Simulation summary

V-doped 2H-MoTe2 (P63/mmc, 12.5% of Mo sites substituted, 1.6×10²¹ cm⁻³) (bulk layered structure, periodically repeated neutral impurities, r2SCAN+rVV10 lattice of the pure host, spin-orbit coupling not included) was studied in LAK on r²SCAN+rVV10 geometries (remark: not checked against measurements; its carriers are neither clearly free nor bound), where its K electron valley energy relative to the conduction band bottom in the undoped host equals 0.171 eV, its Δ(E_K − E_CBM) of the conduction valley at K on doping equals -0.008 eV and its depth of the K valence valley below the VBM, undoped host equals 0.025 eV.
Te-doped 2H-MoS2 (P63/mmc, 6.25% of S sites substituted, 2.3×10²¹ cm⁻³) (bulk layered structure, periodically repeated neutral impurities, r2SCAN+rVV10 lattice of the pure host, spin-orbit coupling not included) was studied in LAK on r²SCAN+rVV10 geometries (remark: not checked against measurements), where its K electron valley energy relative to the conduction band bottom in the undoped host equals 0.039 eV and its Δ(E_K − E_CBM) of the conduction valley at K on doping equals 0.147 eV.
Within HSE06 on r²SCAN+rVV10 geometries, 2H-MoTe2 (space group P63/mmc) with Nb replacing 4.17% of the Mo atoms (5.4×10²⁰ cm⁻³) (bulk layered structure, periodically repeated neutral impurities, r2SCAN+rVV10 lattice of the pure host, spin-orbit coupling not included) (remark: not checked against measurements) is found to have a K electron valley energy relative to the conduction band bottom in the undoped host of 0.176 eV, a Δ(E_K − E_CBM) of the conduction valley at K on doping of 0.012 eV, a depth of the K valence valley below the VBM, undoped host of 0.052 eV and a shift on doping of the K hole-valley depth below the valence band maximum of -0.023 eV.